Simulation summary

Compound, Symmetry, System, Method, Shortest distance between the two Pd atoms [Å]
monoclinic Ag8PdZnAl2, Cm, small pair separation, r2SCAN, 2.893
Co9PdB4P2, Cmme, middle pair, r2SCAN, 3.810
monoclinic Pd2Au16In9, Cm, distant dopant pair, r2SCAN, 4.619
rhombohedral PdW15, R-3m, small pair separation, r2SCAN, 2.841